Ga8Te2Se3S3 (P3m1) was studied in PET-OMat-S+D3(BJ) (machine-learned potential) (remark: doubtful: the cell and its end members may not have kept one structure), where its alloy formation enthalpy from the P3m1 parent compounds Ga4TeSe3 and Ga4TeS3 equals 6.031 meV atom⁻¹.

Ga8Te2SeS5 (P3m1) was studied in PET-OMat-S+D3(BJ) (machine-learned potential) (remark: doubtful: the cell and its end members may not have kept one structure), where its alloy formation enthalpy from the P3m1 parent compounds Ga4TeSe3 and Ga4TeS3 equals 3.382 meV atom⁻¹.